DFT results

[HSE06] β-Ni2P2O7, (1 1 0) facet, 14.9 Å thick film (remark: not the ground state): largest spin moment on one atom = 1.787 μB
[r2SCAN] Nb2SC MAX phase (P63/mmc), (11-20) facet, 6.5 Å thick film: density of states within about 0.2 eV of the Fermi level = 0.619 states/eV per atom
[r2SCAN+D3(BJ)] Zr2Sn2PtS10 (P-3m1), Sc substituting for Zr, 1 in 6: lattice constant a = 3.639 Å, lattice constant c = 28.28 Å, mean distance from the doped site to its 6 nearest neighbours = 2.557 Å, change in volume per atom = -1.428 %
[BLYP] magnesium ruthenium hydride Mg2RuH6 (Fm-3m), (1 1 1) facet, 3.8 Å thick film: electron affinity = 1.59 eV
[PBEsol] wurtzite-derived Mg2PN3, substitutional iron on the phosphorus site (Fe_P), 1/6 substitution (remark: doubtful): substitution energy = 3.95 eV
[HSE06@PBE] indium gallium selenide InGaSe2 (P3m1): calculated smallest direct gap = 1.145 eV
[HSE06] intermetallic Hf2MoRu (P4/mmm), (1 1 0) facet, 6.8 Å thick film: work function = 4.32 eV
[r2SCAN+SOC] Si3GeSn2 (P3m1), neutral silicon on the tin site (Si_Sn) (site 4 of 4), relative to the pure elements, supercell of 36 atoms (remark: doubtful: it includes the strain energy of another functional's geometry): defect formation energy = -0.20 eV
[PBEsol] intermetallic MoCoGa (I4mm), (1 1 0) facet, 13.7 Å thick film: net moment = 0.00 μB per atom
[PBEsol] In6GaSn2 (C2/m), (100) surface, 12.4 Å film (remark: doubtful): density of states within about 0.2 eV of the Fermi level = 0.460 states/eV per atom
[PBEsol] intermetallic Ca2Rh (I4/mcm), (1 0 1) facet, 9.2 Å thick film: density of states within about 0.2 eV of the Fermi level = 0.669 states/eV per atom
[r2SCAN+SOC] intermetallic Ti6NbBi (Amm2): energy of formation = -0.04 eV per atom